Calculated properties

Crystal, Symmetry, Case, Functional, Remark, Result
reaction Ru(cymene)(tmm)(g) + 14 O2(g) → Ru(s) + 14 CO2(g) + 10 H2(g), -, "cymene: p-cymene, tmm: trimethylenemethane", rev-vdW-DF2, "this method missed its lab check, putting depositions too far uphill", "electronic energy change of the reaction, ΔE -54.52 eV; thermodynamic driving force as ΔG of reaction at 200 °C, each gas at 1 bar -60.82 eV; thermodynamic driving force as ΔG of reaction at 300 °C, each gas at 1 bar -61.83 eV; thermodynamic driving force as ΔG of reaction at 400 °C, each gas at 1 bar -62.87 eV"
bare TiN(100), -, "reaction Ru(EtCp)2 → C14H17Ru* + H* (by C-H scission, on the surface's metal atoms; Ru(EtCp)2 = bis(ethylcyclopentadienyl)ruthenium) at a full inhibitor layer of 1,2,4-triazole (bound by triazole → C2H2N3* + ½ H2; 5.6 per nm²), 1.78 nm² cell, gas at 10 Pa", transition-state theory on r2SCAN+rVV10, "not checked against measurements; from a constrained structure, not a true saddle; with estimated vibrations", "Arrhenius activation energy E_a with the adsorbed state as initial state, T = 250 °C 3.60 eV; log10 of the prefactor of the reaction from the adsorbed state in s⁻¹ at 250 °C 13.5; log k (base 10, k in s⁻¹) for the surface reaction from the adsorbed state at 250 °C -21.1; log10 of the fraction of impinging molecules that react at 250 °C -30.8"
pristine Cu(111) surface, -, "reaction MoO2Cl* → MoO2* + Cl* (further dissociation; following MoO2Cl2 → MoO2Cl* + Cl*; the grafted Mo is bonded to three Cu of the surface), surface cell area 0.88 nm²", r2SCAN+rVV10, -, "R(Mo-Cl) in the transition-state geometry, bond broken 3.31 Å; lower bound on the imaginary vibrational wavenumber of the transition state 67 cm^-1"
monolayer Ga2S3 in the α-In2Se3 structure, -, "at +1% biaxial strain, uniform polarization reversal at fixed lattice, at the transition state", r2SCAN+rVV10, not checked against measurements, shortest Ga–S interatomic distance for Ga with 5 neighbours 2.20 Å; longest Ga-S distance for 5-coordinate Ga 3.42 Å; shortest Ga–S interatomic distance for Ga with 6 neighbours 2.23 Å; longest Ga-S distance for 6-coordinate Ga 3.41 Å
InGaZnO4 (R3m) containing 3.1×10²¹ cm⁻³ of Zr_Zn defects (25% of Zn sites), -, "gallium and zinc occupying different crystal layers, neutral dopant superlattice, r2SCAN cell parameters of the undoped host, SOC excluded", LAK on r2SCAN geometries, not checked against measurements, theoretical band gap E_g of the undoped host 1.981 eV
interstitial O in amorphous InGaZnO4 (cooled at 270 K/ps), -, "at a site where it rests at charge 0 as a peroxide ion, with O bonded to Ga at 2.10 Å, In at 2.19 Å, Ga at 2.28 Å, and O bonded to In at 2.22 Å, In at 2.24 Å", HSE06 (relaxed in HSE06), "a learned potential made the glass; not checked against measurements, and a related check on crystals missed; the RPA puts such levels lower in energy; one site in one model; includes a lasting rearrangement of the glass", E_CBM - E(2-/0) 1.18 eV
rs-GaN with 4.17 cation% Lu, -, "relaxed lattice parameters and positions (zero stress), one Ga46Lu2N48 SQS, no configurational averaging", r2SCAN meta-GGA, the same calculation in r2SCAN+rVV10 missed its lab check, ΔE relative to wurtzite 874.7 meV per formula unit
LiIrAl2, Fm-3m, crystal structure from r2SCAN, r2SCAN + Boltzmann transport with a constant mean free path, this method missed its lab check, apparent carrier concentration from the magnitude of the mean Hall coefficient at 295 K 14.0 ×10²² cm⁻³; Hall mobility at 295 K normalized to a 1 nm mean free path 0.529 cm²/(V s)
reaction Ir(C2H4)(Cp)* → Ir(C2H4)* + (Cp)* on Ir(111), -, -, rev-vdW-DF2, "the barrier may be far too high, as the path may not begin at the reactant's lowest pose; DFT didn't follow the whole path", "length of the breaking Ir-C bond in the transition state 2.09 Å; abs(ν_imag) at the TS, rigid slab 106 cm^-1; Bader charge on the adsorbate in the transition state (net) 0.08 e; zero-point energy correction to the forward activation energy -0.02 eV"
amorphous Al2O3 between Ru(0001) electrodes, -, Al atom (bonded to 4 O at 1.74 to 1.90 Å and 1 Ru at 3.08 Å; 2.4 Å into the amorphous Al2O3 from the electrode's outer plane) in a stack, r2SCAN ΔSCF, "atoms' shifts narrowly missed their lab check; one small model of the interface; the stack has a lower, rebuilt form; the oxide's binding energies are probably too high", "Al 2p binding energy relative to the Fermi level, calibrated to one measured line 74.02 eV"
"β-Si3N4(0001) with mixed OH/NH termination (6.0 and 6.0 groups per nm², respectively)", -, "reaction O-H* + HfI4 → O-HfI3* + HI, 1.50 nm² surface unit cell", ωB97M-V//r2SCAN+rVV10, r2SCAN+rVV10 missed its lab check on barriers; a lower path may exist; includes a surface proton's move; the slab has a lower form, activation barrier from the adsorbed state 1.89 eV
"CF4-adsorbed hydroxylated m-ZrO2 (-111) surface, 4.5 bridging OH groups/nm²", -, molecularly adsorbed at 0.75 per nm², ωB97M-V//r2SCAN+rVV10, not checked against measurements, ΔE_ads (negative means binding) -0.37 eV
4H-silicon carbide, -, "P_Si-H_i pair, 4H polytype, charge 0, Cs symmetry, local vibrational mode: the 3rd highest of 5", HSE06 at r2SCAN's lattice, -, ν_harm 1386 cm^-1
HF adsorbed on Ni/Si-terminated NiSi(010) (axes b < a < c), -, -, detailed balance with unit sticking on optB88-vdW//rev-vdW-DF2, the same calculation in rev-vdW-DF2 missed its lab check on binding energies, "desorption rate constant at 200 °C, log10(k/s⁻¹) 11.7; desorption rate constant at 300 °C, log10(k/s⁻¹) 12.0; desorption rate constant at 400 °C, log10(k/s⁻¹) 12.1"
reaction Ni(dmap)* → Ni(CH3N(CH3)CH2C(CH3)O)* + H* on Si-terminated NiSi2(111), -, dmap: 1-dimethylamino-2-propoxide, RPBE//rev-vdW-DF2, "the barrier may be too low, as DFT didn't follow the whole path", activation barrier relative to the adsorbed reactant 1.53 eV
isolated S⁰–Cl⁰ atom pair, -, "lowest-energy state found, with respect to the isolated atoms", scalar-relativistic CCSD(T), not checked against measurements, interaction energy ΔE_int at 1.6 Å 0.160 eV; interaction energy ΔE_int at 1.8 Å -2.302 eV
isolated Al⁰–La⁰ atom pair, -, "lowest-lying state found, central collision (b = 0), energy in the centre-of-mass frame", scalar-relativistic r2SCAN, not checked against measurements, closest-approach distance at 300 eV 0.794 Å; closest-approach distance at 1000 eV 0.551 Å; closest-approach distance at 3000 eV 0.3714 Å
an extra Li atom in amorphous SiOCN with 11% H, -, "charge 0, mean over cells", PBEsol on r2SCAN geometries, not checked against measurements; the glass is a bond-switching model; charge or spin leaves the guest in some cells, E_m for migration 10 Å away from the lowest-energy site 1.31 eV
gaseous ReO2(OH)⁺, -, "doublet, cation of: hydroxodioxorhenium", ωB97X-D3(BJ), -, ZPVE 0.526 eV; lowest harmonic frequency 148 cm^-1; harmonic wavenumber of the highest-frequency mode 3780 cm^-1
"reaction of surface-bound NH3 with one chlorine adatom to yield NH2 and HCl, both adsorbed, on the Si-terminated (210) face of TiSi (b axis shortest, a axis longest)", -, -, harmonic transition-state theory on optB88-vdW//rev-vdW-DF2, the same calculation in rev-vdW-DF2 missed its lab check on barriers, log10 of the reverse reaction rate per site in s⁻¹ at unit coverages and 300 °C 11.9
amorphous Si28B24N54C8H10 cell representing SiBCN with 8 at.% H, -, "reaction B-N + HF → B-F + H-N of one molecule with one B-N bond, at one 1.46 Å bond picked as typical, with the attacked B bonded to 3 N, and the leaving N to 1 B and 2 Si at angles of 81° and 83° to the bond, with the molecule beside it, before it reacts", r2SCAN+rVV10, the glass is a bond-switching model, d(B–N) between the attacked and leaving atoms 1.49 Å; r(B_attacked–F_molecule) 2.41 Å; r(F_mol···H_transferred) 0.98 Å; r(leaving N···transferred H) 1.72 Å
TaCl5 adsorbed on bare anatase TiO2(101), -, "coverage 0.86 per nm², intact", r2SCAN+rVV10, -, E_def(surface) 1.27 eV; adsorbate strain energy (distortion/interaction analysis) 1.39 eV; interaction energy of the strained adsorbate and surface in the distortion/interaction analysis -4.79 eV; adsorption energy contribution from nonlocal vdW correlation -0.61 eV; change in zero-point energy upon adsorption 0.02 eV; largest harmonic wavenumber of the adsorbed species 382 cm^-1
"AlMe2(OiPr) adsorbed on Si(100)-(2×1), with one H on each dimer atom", -, molecularly adsorbed at 0.85 per nm², HSE06-D3//r2SCAN+rVV10, "not checked against measurements; counts from the monomer, though the vapour can be largely dimers; at best metastable, as a reacted form is lower in r2SCAN+rVV10", ΔE_ads (negative means binding) -0.69 eV
gas-phase dissociative ionization e⁻ + ZrF4(OMe2) → ZrF4⁺ + Me2O + 2 e⁻, -, -, B2GP-PLYP-D3(BJ)//ωB97X-D3(BJ), not checked against measurements, thermodynamic energy threshold E_thr at 0 K 14.96 eV
"SiCO glass without hydrogen (carbon content 9 at.%, represented by Si42C10O64)", -, "one NO molecule, lowest-energy solute site in one amorphous cell, centred 3.12 Å from the nearest atom of the solute-free host, minimum solute–host separation r(N–O) = 2.96 Å", r2SCAN on r2SCAN+rVV10 geometries, not checked against measurements; the glass is a bond-switching model; the search can miss sites where the gas takes an electron or reacts, "insertion energy (from the gas phase, negative when bound) -0.13 eV"
hafnon (hafnium orthosilicate), -, "point defect P_Si, μ_tot(q = -1) = 0 μB, μ_tot(q = -2) = 1 μB", r2SCAN meta-GGA, "it has rearranged away from the named sites; one charge is never the lowest (negative U); the carrier changes its orbital on the way; one charge would lose its carrier to a band; from an extrapolated curve; such barriers missed their lab check, and real ones can be far lower", "classical e⁻ capture barrier (CCD curve crossing, q_initial = -1) 0.71 eV; nonradiative electron capture barrier in the Marcus approximation, charge state -1 before capture 0.65 eV; hole capture barrier from Marcus theory (initial charge state -2) 1.82 eV"
free-standing (100) slab of monoclinic (P21/c) Hf0.5Zr0.5O2 with 6 cation layers, -, "hafnium and zirconium occupying alternate planes, 1 HCl added to each face of the 27 Å² cell", r2SCAN+rVV10, not checked against measurements; sensitive to the arrangement of H; the k-mesh can miss a band edge, "electron affinity (E_vac − bulk E_C), higher-E_vac face 4.45 eV; electron affinity measured from the bulk E_C to the lower of the two surface vacuum levels 4.41 eV"
"calcium- and tantalum-codoped wurtzite GaN, with 25% and 12.5% of cation sites occupied, respectively", -, "stress-free, single Ga30Ca12Ta6N48 special quasirandom structure, lowest-barrier path found without constraints for polarization reversal in 48 formula units", DFT-LDA, not checked against measurements, polarization reversal barrier 54.9 meV per formula unit
Σ3 [1-10] (33-2)_1/(-1 -1 14)_2 asymmetric tilt boundary in a bcc W bicrystal, -, -, DFT (PBEsol), not checked against measurements, interfacial work of separation 6.65 J/m2
"fluorinated wurtzite ZnO(0001), with 5.6 bridging F per nm²", -, surface Zn atom (bonded to 3 O and F; 1.3 Å below the surface's top heavy atom; one of 6 alike), PBEsol ΔSCF on r2SCAN+rVV10 geometries, "its lab check passed, but had no case like this; the slab has an unscreened polarization field; its calibration, in a metal, may not carry over", zinc 2p3/2 ionisation energy referred to the vacuum level and calibrated against one measured line 1026.96 eV
nickel hydride, Fm-3m, crystal structure from r2SCAN, DFT (PBEsol), -, average Fermi velocity 4.70 ×10⁵ m/s
SnH(NH2)2 + H channel of gas-phase SnH2(NH2)2 dissociation, -, -, B2GP-PLYP-D3(BJ)//ωB97X-D3(BJ), not checked against measurements, bond dissociation energy (BDE) at 0 K 2.96 eV